DFT results

Compound	Symmetry	System	Functional	Remark	Result
MgRh2Zn3	P21/m	-	mBEEF	doubtful: it includes the strain energy of another functional's geometry	heat of formation -0.43 eV per atom
La2Y2AlGa3	P-4m2	-	revTPSS	doubtful: it includes the strain energy of another functional's geometry	mixing enthalpy with respect to Fm-3m LaYAl2 and Fm-3m LaYGa2 5.373 meV/atom
Hf5Co4Zn	P4/mmm	-	HSE06	-	total magnetic moment per atom 0.40 Bohr magnetons per atom
tetragonal Hf5Co4Pd (101) surface	P4/mmm	9.2 Å thick film	PBEsol	-	DOS near E_F (about ±0.2 eV) 0.888 states/eV per atom; degree of spin polarisation around E_F -6.66 %; highest spin moment of any atom 0.725 μ_B
tetragonal Ag9Ga2Sn	P4/mmm	palladium incorporated on the silver sublattice (site 2 of 4), sublattice concentration 1/18	TM	doubtful: the cell isn't fully relaxed	energy of substitution -0.78 eV
tetragonal RbClF (001) surface	I4/mmm	9.2 Å thick film	HSE06	-	E_surf 0.18 J/m2
monoclinic Pt2Au3Ag2 (100) surface	C2/m	9.5 Å thick film	r²SCAN	-	E_surf 1.32 J/m2
orthorhombic LaBiTe	Pnma	neutral vacant bismuth site, 24-atom supercell, referenced to the pure elements	SOGGA	doubtful: it includes the strain energy of another functional's geometry	E_f 1.86 eV
monoclinic In4GaAl2N7	Cm	mercury incorporated on the indium sublattice (site 1 of 4), sublattice concentration 1/8	r²SCAN	-	unit-cell parameter a 14.87 Å; b lattice parameter 3.311 Å; unit-cell edge length c 8.293 Å; ⟨d⟩ from the doped site to its 4 NNs 2.264 Å; relative change in volume per atom 0.625 %
triclinic Zr3Ti3N	P1	-	PET-OMat-S (machine-learned potential)	-	S-wave velocity of the polycrystalline material 2.753 km s⁻¹; Debye temperature from elastic wave velocities 350.3 K
tetragonal CsAgF3	I4/mcm	-	PBEsol	-	DOS near E_F (about ±0.4 eV) 0.254 states/eV per atom
LaPdGa2Ge	C2	-	r²SCAN	-	DOS near E_F (about ±0.4 eV) 0.247 states/eV per atom
VMoMnFeAl	R3m	(11-20) surface, 4.1 Å film	HSE06	-	electron work function 4.64 eV
HfTiAsP	P63mc	-	PBEsol	-	DOS near E_F (about ±0.4 eV) 0.327 states/eV per atom
monoclinic Ba4Sr3Ca2 (100) surface	C2/m	9.0 Å thick film	PET-MAD-S 1.6 (machine-learned potential)	-	E_surf 0.39 J/m2
monoclinic Pb2Ta2O7	C2/m	-	r²SCAN	-	volume 18.2 Å³ per atom
trigonal K3BiAs6Se12	P-3	neutral vacant selenium site (4-fold site), 44-atom supercell, referenced to the pure elements	LDA	doubtful: it includes the strain energy of another functional's geometry	E_f 1.28 eV
orthorhombic MoNiSi (100) surface	Pnma	6.0 Å thick film	r²SCAN+rVV10	-	DOS near E_F (about ±0.2 eV) 0.531 states/eV per atom
Ca2BiS	R-3m	(11-20) surface, 4.0 Å film	r²SCAN+SOC	-	E_surf 0.64 J/m2
rhombohedral InScO3 (11-20) surface	R3m	6.8 Å thick film	HSE06	-	theoretical energy band gap 3.87 eV
cubic BaRa3F8	Pm-3m	-	HSE06	-	Debye temperature from elastic wave velocities 231.3 K
hexagonal Mg2Sc3Pd3	P63/mcm	titanium incorporated on the scandium sublattice, sublattice concentration 1/12	r²SCAN+SOC	doubtful: it includes the strain energy of another functional's geometry	energy of substitution 0.92 eV
tetragonal V2Mo (110) surface	I4/mmm	10.6 Å thick film	LDA	-	DOS near E_F (about ±0.2 eV) 1.077 states/eV per atom
monoclinic Mg2Hg2Te3Se	Pm	-	WC	-	average electron effective mass 0.08 m_e